DFT results

The (100) surface of GaPt$_2$CaSi [#129] (6.2-Å-thick slab) was studied in rev-vdW-DF2 (remark: doubtful: it includes the strain energy of another functional's geometry), where its surface energy σ equals 1.21 J/m².
Within HSE06, the (110) surface of V3Mo [Cmcm] (14.6 Å film) is found to have a density of states within about 0.2 eV of the Fermi energy of 0.902 states/eV per atom.
CdSrAsI [#166] was studied in PET-OMat-S+D3(BJ) (machine-learned potential), where its elastic modulus C$_{44}$ equals 8.96 GPa and its Poisson's ratio (Voigt–Reuss–Hill average) equals 0.266.
Within PET-OMat-S (machine-learned potential), HfNb2CN2 [I4mm] (remark: without LO-TO splitting) is found to have an ω$_{max}$(Γ) of 631 1/cm.
A 2D sheet of VHf$_3$Se$_6$Te$_2$ [#6] (number of layers: 2) was studied in r²SCAN+D3(BJ) (remark: doubtful: the run may have ended in a false, metastable or unconverged electronic or spin state), where its average nearest-neighbour interatomic distance equals 2.633 Å.
The (110) surface of Pb$_4$GeTe$_5$ [#79] (14.2-Å-thick slab) was studied in HSE06, where its calculated smallest direct gap equals 1.594 eV.
Within vdW-DF2, the (100) surface of ZnTl$_2$SiTe$_4$ [#121] (12.5-Å-thick slab) (remark: doubtful: it includes the strain energy of another functional's geometry) is found to have a surface energy σ of 0.21 J/m².
Within r2SCAN, Hg-site Au (7-fold site) in HgCs [#2] (1-in-16 replacement) is found to have a substitution energy E$_{sub}$ of -0.18 eV.
BiSn$_2$AuNi$_3$ [#1] was studied in HSE06, where its volume equals 17.8 Å³/atom.
Within r2SCAN, the (10-10) surface of AgAl5 [P-3m1] (7.4 Å film) is found to have an E$_{vac}$ − E$_F$ of 4.25 eV.
Within PBEsol, the (110) surface of ZnSr$_2$Ba [#123] (5.6-Å-thick slab) is found to have an E$_{vac}$ − E$_F$ of 2.55 eV.
A neutral V vacancy (site 2 of 2) in RbVSe2 [Fddd] (32-atom cell) was studied in PBEsol, where its average outward movement of the atoms coordinating the defect site equals 0.086 Å and its largest host-atom relaxation distance equals 0.230 Å.
The (100) surface of RuNiLaBaO$_6$ [#82] (5.5-Å-thick slab) was studied in PBEsol, where its calculated electronic band gap equals 0.00 eV.
The (100) surface of Cu$_3$Pd [#139] (7.4-Å-thick slab) was studied in PBEsol, where its E$_{vac}$ − E$_F$ equals 4.82 eV.
The neutral Zn vacancy in Zn$_2$Ni$_3$Ba [#191] (36-atom simulation cell) was studied in r2SCAN, where its average outward movement of the atoms coordinating the defect site equals 0.038 Å and its largest host-atom relaxation distance equals 0.295 Å.
Al$_9$WNbTa [#42] was studied in rMS-RPBEl, where its density of states within about 0.4 eV of the Fermi energy equals 0.316 states/eV per atom.
Within OFR2, MoNbSe$_2$Te$_2$ [#8] is found to have a calculated electronic band gap of 0.00 eV.
Within LDA, Ga-site Sn (site 3 of 6) in ordered In$_{0.25}$Ga$_{0.75}$N [#156] (1-in-18 replacement) (remark: doubtful: it includes the strain energy of another functional's geometry) is found to have a substitution energy E$_{sub}$ of 2.33 eV.
Within LDA, Sb substituting for Se (site 4 of 6) in a sheet of PdZrWSe6 (1 in 18) (remark: doubtful: it includes the strain energy of another functional's geometry) is found to have a substitution energy E$_{sub}$ of 0.75 eV.
In$_6$Y [#125] was studied in PBEsol, where its ΔE$_f$ equals -0.17 eV/atom.
Within r2SCAN, the neutral Zr vacancy (8-fold site) in NbZr$_2$LaO$_8$ [#5] (24 atoms per supercell, pure elements as reference) is found to have a ΔE$_f$ of 14.68 eV.
Ta-site Mo in 2H-TaS$_2$ [#194] (1-in-8 replacement) was studied in r2SCAN (remark: doubtful: the cells may differ in a second way, such as a distortion that only some of them made, so their differences needn't come from the stated change), where its density of states within about 0.4 eV of the Fermi energy equals 0.556 states/eV per atom.
Within PBEsol, the (001) surface of VP$_4$ [#15] (8.1-Å-thick slab) is found to have a density of states within about 0.2 eV of the Fermi energy of 0.591 states/eV per atom.
The (010) surface of AgScF$_4$ [#14] (12.9-Å-thick slab) was studied in HISS, where its calculated smallest direct gap equals 5.316 eV.
Within HSE06, Ca substituting for Cu (site 2 of 2) in Cu2ZnGeTe4 [I-4] (1 in 8) (remark: doubtful: it includes the strain energy of another functional's geometry) is found to have a substitution energy E$_{sub}$ of -1.23 eV.
The (100) surface of VCo4Ga3 [I4/mmm] (4.0 Å film) was studied in PBEsol, where its surface energy σ equals 1.93 J/m².
Within HSE12s+SOC, the (100) surface of InPt$_2$SrSb [#11] (9.4-Å-thick slab) (remark: doubtful: it includes the strain energy of another functional's geometry) is found to have a surface energy σ of 0.77 J/m².
The (110) surface of Ca2LaCu [P4mm] (7.6 Å film) was studied in HISS+SOC, where its calculated electronic band gap equals 0.00 eV.
Within AM05, Li$_4$K$_2$SbAs [#25] is found to have a bulk modulus B of 18 GPa.
Within HSE06, the (101) surface of Ga$_2$Ca$_3$O$_6$ [#139] (11.1-Å-thick slab) is found to have a calculated smallest direct gap of 3.891 eV.
A 2D sheet of OsO$_2$Cl$_2$ [#139] (number of layers: 3) was studied in HSE06+D3(BJ) (remark: doubtful: the run may have ended in a false, metastable or unconverged electronic or spin state), where its E$_{vac}$ − E$_F$ equals 7.29 eV.
Within HISS+SOC, the (100) surface of InLaO [#129] (10.1-Å-thick slab) (remark: doubtful: it includes the strain energy of another functional's geometry) is found to have a surface energy σ of 0.63 J/m².